1. triclinic C18H14N2O4S in No. 2: r2SCAN+rVV10 nearest neighbours (H–O) 1.05 Å, nearest neighbours (C–H) 1.08 Å, nearest neighbours (C–O) 1.22 Å, nearest neighbours (C–N) 1.34 Å, nearest neighbours (C–C) 1.38 Å, nearest neighbours (C–S) 1.75 Å
2. C13SbN2H11Br2 in Cm: r2SCAN+rVV10 nearest neighbours (H–C) 1.08 Å, nearest neighbours (N–C) 1.33 Å, nearest neighbours (C–C) 1.36 Å, nearest neighbours (C–Sb) 2.14 Å, nearest neighbours (H–Br) 2.66 Å
3. tetragonal Mg2AgGe2 in No. 127: r²SCAN nearest neighbours (Ge–Ge) 2.49 Å, nearest neighbours (Ag–Ge) 2.72 Å, nearest neighbours (Mg–Ge) 2.78 Å
4. orthorhombic Ba2CuGe2Si in No. 69: r²SCAN nearest neighbours (Cu–Si) 2.37 Å, nearest neighbours (Cu–Ge) 2.45 Å, nearest neighbours (Ba–Cu) 3.48 Å, nearest neighbours (Ba–Si) 3.48 Å
5. rhombohedral BaPb2As2 in No. 166: r2SCAN+rVV10 nearest neighbours (Pb–As) 2.88 Å, nearest neighbours (Ba–As) 3.27 Å
6. tetragonal Ta5Ir4Pd in No. 123: r²SCAN nearest neighbours (Ta–Ir) 2.77 Å, nearest neighbours (Pd–Pd) 2.85 Å
7. cubic Au4BiSb in No. 216: r²SCAN nearest neighbours (Au–Au) 2.82 Å, nearest neighbours (Au–Bi) 3.31 Å, nearest neighbours (Au–Sb) 3.31 Å
8. monoclinic MgPd3B in No. 5: r²SCAN nearest neighbours (Pd–B) 2.09 Å, nearest neighbours (Mg–Pd) 2.65 Å